Computed values

r2SCAN meta-GGA run on Sr4AlTaO8 [Cmmm] finished: bulk over shear modulus = 1.72, longitudinal sound speed = 6.38 km/s, transverse sound speed = 3.65 km/s, mean sound speed = 4.06 km/s, Debye temperature = 507 K, minimum lattice thermal conductivity = 1.3 W/(m K)
r2SCAN meta-GGA run on CaYIn₂ [P4/mmm, no. 123] finished: unscreened plasma energy of free electrons = 4.71 eV, lowest plasmon = 11.93 eV, sunlight absorbed by an opaque piece = 40 %, daylight through a 10 nm film = 18 %, width of hyperbolic range = 0.00 eV, mean interband ε2 from 800 to 2500 nm = 21